Simulation summary

Calculations on the (100) TeF4 surface (space group P212121) (F-terminated, with F and TeF beneath) with r2SCAN+rVV10 yield a surface energy of 0.30 J/m2.
With r2SCAN with HSE06 band edges, we obtain for Li on Mg's site in Mg3Al2Si3O12 (space group Ia-3d) (in the growth that favours it most) (remark: further charges may be stable) a formation energy with Fermi level at valence band top (charge 0) of 1.72 eV and a formation energy with Fermi level at valence band top (charge -1) of 3.38 eV.
With r2SCAN with HSE06 band edges, we obtain for a H interstitial defect in CdGaON (space group Pca21) (at the defect's most favorable μ limit) a formation energy with Fermi level in mid gap of 0.22 eV.
With r2SCAN with HSE06 band edges, we obtain for As at the S position in paracostibite CoSbS (at the defect's most favorable μ limit) a formation energy with Fermi level in mid gap of 0.61 eV.
With r2SCAN+U, we obtain for the (10-2) MnFeF5 surface (space group C2/c) (F-terminated, with MnFeF3 beneath, from the bulk band edges) an ionization energy of 6.46 eV.
Calculations on N at the As position in BaGe2As2 (space group P42mc) (at the defect's most favorable μ limit) with r2SCAN+rVV10 with HSE06 band edges yield a formation energy with Fermi level at valence band top (charge 0) of 1.67 eV.
With r2SCAN+rVV10 with HSE06 band edges, we obtain for interstitial Al in CuAlBr4 (space group P-42c) (in equilibrium with the phases into which the crystal would decompose) (remark: further charges may be stable) a formation energy with Fermi level in mid gap of 5.26 eV.
Calculations on the (001) surface of YFe4Si (space group Cmmm) (ending in Fe2Si over YFe2 and, on the other side, ending in YFe2 over Fe2Si) with r²SCAN yield a mean surface energy of 2.14 J/m² and a mean tensile surface stress averaged over directions of 1.6 N/m.
Calculations on the (10-14) surface of Ti2C (space group R-3m) (ending in Ti2C over Ti2C) with r²SCAN yield a tensile surface stress averaged over directions of 1.7 N/m.
Calculations on a native Mg interstitial in akimotoite (MgSiO3) (space group R-3) (at the defect's most favorable μ limit) with r2SCAN with HSE06 band edges (remark: further charges may be stable) yield a formation energy with Fermi level in mid gap of 2.80 eV.
Calculations on the (20-1) ordered CuGaTe0.5S1.5 surface (space group C2) (S-terminated, with Ga beneath, from the bulk band edges) with HSE06 yield an electron affinity of 4.03 eV.
Calculations on the (10-14) MnZr(BO3)2 surface (space group R-3) (O-terminated, with O and MnZrB2O2 beneath) with r2SCAN+U yield a moment within spheres of topmost atoms (Mn) of 4.10 μB.